Simulation summary

Ga2CoSe3 (P3m1) | r²SCAN+rVV10 | magnetic moment per atom 0.0 Bohr magnetons per atom
WSc2N4 (R-3) | r²SCAN | magnetic moment per atom 0.0 Bohr magnetons per atom
SnMnMg2O6 (Ibca) | r²SCAN+U+rVV10 | magnetic moment per atom 0.0 Bohr magnetons per atom
ScAs3S6 (P21/m) | r²SCAN+rVV10 | magnetic moment per atom 0.0 Bohr magnetons per atom
GaSnTaS5 (P1) | r²SCAN+rVV10 | magnetic moment per atom 0.0 Bohr magnetons per atom
InGa2AlO6 (P63/mcm) | r²SCAN | magnetic moment per atom 0.0 Bohr magnetons per atom
Ti2Cu2O5 (P2) | r²SCAN | magnetic moment per atom 0.0 Bohr magnetons per atom
Fe2O3 (ferric oxide) (Cmc21) | r²SCAN+U | magnetic moment per atom 0.0 Bohr magnetons per atom [experiment: Fe2O3 (γ, Fd-3m): saturation moment per atom = 0.49 μB (approximate)]
Cu3FeIn2Te6 (P-4m2) | r²SCAN+rVV10 | magnetic moment per atom 0.0 Bohr magnetons per atom
InCoTeO5 (P21) | r²SCAN+U+rVV10 | magnetic moment per atom 0.0 Bohr magnetons per atom
ZrMnSr2O6 (Fm-3m) | r²SCAN+U | magnetic moment per atom 0.0 Bohr magnetons per atom
GaNiO3 (Ibca) | r²SCAN+U | magnetic moment per atom 0.2 Bohr magnetons per atom